| Formula | Symmetry | Case | Theory | Remark | Result |
|---|---|---|---|---|---|
| monoclinic ZrSi2N4 | Pm, No. 6 | +2% uniaxial strain along [100] | GFN1-xTB (tight binding) | doubtful: it relaxed to a cell whose proportions differ from the given one's by over 8% | energy relative to the unstrained cell -9.314 meV/atom; uniaxial stress, positive in tension 1.683 GPa |
| HfZrO4 | P-4m2 | +2% uniaxial strain along [110] | SevenNet-0 (machine-learned potential) | - | energy relative to the unstrained cell 5.475 meV/atom; uniaxial stress, positive in tension 7.704 GPa |
| ilmenite-type manganese metagermanate | - | +1.6% biaxial strain in the (0001) plane | PET-OMat-S (machine-learned potential) | - | energy relative to the unstrained cell 6.287 meV/atom; mean in-plane stress, positive in tension 5.632 GPa |
| BaCaNb2O6 | P4/mmm | -4.5% biaxial strain in the (001) plane | revPBE | - | energy relative to the unstrained cell 70.61 meV/atom; mean in-plane stress, positive in tension -20.94 GPa |